* Rb4Ru2OCl10 [I4/mmm, #139]: r2SCAN+rVV10 average Bader volume of Rb 25.9 Å3, average Bader volume of Ru 12.3 Å3, average Bader volume of O 12.1 Å3, average Bader volume of Cl 29.4 Å3
* intermetallic Ta3VW2 [P4/mmm, #123]: DFT-r2SCAN average Bader volume of Ta 16.2 Å3, average Bader volume of V 13.1 Å3, average Bader volume of W 19.2 Å3
* CePdZn [P-62m]: DFT-r2SCAN average Bader volume of Ce 21.3 Å3, average Bader volume of Pd 23.6 Å3, average Bader volume of Zn 18.0 Å3
* manganese cobalt germanide MnCoGe [P-62m, #189]: DFT-r2SCAN average Bader volume of Mn 11.1 Å3, average Bader volume of Co 12.6 Å3, average Bader volume of Ge 15.7 Å3
* intermetallic Sr6Ag3Au [P2_1/m, #11]: DFT-r2SCAN average Bader volume of Sr 28.0 Å3, average Bader volume of Ag 50.6 Å3, average Bader volume of Au 47.1 Å3
* intermetallic Rb4MgCdSn2 [C2/m, #12]: DFT-r2SCAN average Bader volume of Rb 34.8 Å3, average Bader volume of Mg 19.9 Å3, average Bader volume of Cd 44.7 Å3, average Bader volume of Sn 68.1 Å3
* intermetallic Cu4Au [Immm, #71]: DFT-r2SCAN average Bader volume of Cu 11.5 Å3, average Bader volume of Au 17.8 Å3
* francium technetium oxide Fr3TcO4 [Pmn2_1, #31]: r2SCAN+rVV10 average Bader volume of Fr 42.4 Å3, average Bader volume of Tc 13.7 Å3, average Bader volume of O 19.3 Å3
* erbium copper silicide ErCuSi [P6_3/mmc, #194]: DFT-r2SCAN average Bader volume of Er 15.5 Å3, average Bader volume of Cu 16.4 Å3, average Bader volume of Si 21.9 Å3
* manganese gold bromide MnAu2Br6 [C2/c, #15]: r2SCAN+U+rVV10 average Bader volume of Mn 12.7 Å3, average Bader volume of Au 22.9 Å3, average Bader volume of Br 32.3 Å3
* Zr2BiP [P63/mmc]: DFT-r2SCAN average Bader volume of Zr 15.1 Å3, average Bader volume of Bi 33.4 Å3, average Bader volume of P 24.4 Å3
* BaLa4S6 [Cmcm]: r2SCAN+rVV10 average Bader volume of Ba 26.7 Å3, average Bader volume of La 22.1 Å3, average Bader volume of S 31.4 Å3
* intermetallic Mn3Ga4 [C2/m, #12]: DFT-r2SCAN average Bader volume of Mn 12.9 Å3, average Bader volume of Ga 16.9 Å3
* intermetallic Rh2PtZn8 [Immm, #71]: DFT-r2SCAN average Bader volume of Rh 18.0 Å3, average Bader volume of Pt 20.5 Å3, average Bader volume of Zn 12.4 Å3
* intermetallic CoRh6Ga [C2/m, #12]: DFT-r2SCAN average Bader volume of Co 10.3 Å3, average Bader volume of Rh 14.5 Å3, average Bader volume of Ga 10.8 Å3
* CaP3 (calcium triphosphide) [C2/m, #12]: DFT-r2SCAN average Bader volume of Ca 14.0 Å3, average Bader volume of P 22.5 Å3
* intermetallic MgAu5Zn [P4/mmm, #123]: DFT-r2SCAN average Bader volume of Mg 5.6 Å3, average Bader volume of Au 21.5 Å3, average Bader volume of Zn 10.8 Å3
* Rb6MgBr8 [Fm-3m]: r2SCAN+rVV10 average Bader volume of Rb 28.9 Å3, average Bader volume of Mg 6.3 Å3, average Bader volume of Br 44.3 Å3
* MoBrCl3 [P-1]: r2SCAN+U+rVV10 average Bader volume of Mo 13.0 Å3, average Bader volume of Br 30.5 Å3, average Bader volume of Cl 28.5 Å3
* intermetallic TiMn3 [Cm, #8]: DFT-r2SCAN average Bader volume of Ti 11.5 Å3, average Bader volume of Mn 15.0 Å3
* intermetallic MgIrPtGa [F-43m, #216]: DFT-r2SCAN average Bader volume of Mg 4.7 Å3, average Bader volume of Ir 21.3 Å3, average Bader volume of Pt 20.9 Å3, average Bader volume of Ga 10.8 Å3
* francium uranium bromide Fr3UBr6 [P2_1/c, #14]: r2SCAN+U average Bader volume of Fr 46.6 Å3, average Bader volume of U 22.9 Å3, average Bader volume of Br 46.2 Å3
* Tl(NH3)2Br [C2/c, #15]: r2SCAN+rVV10 average Bader volume of Tl 34.8 Å3, average Bader volume of N 17.4 Å3, average Bader volume of H 4.1 Å3, average Bader volume of Br 39.7 Å3
* lanthanum molybdenum oxide La2Mo2O7 [I4_1/a, #88]: r2SCAN+U average Bader volume of La 17.8 Å3, average Bader volume of Mo 11.1 Å3, average Bader volume of O 13.2 Å3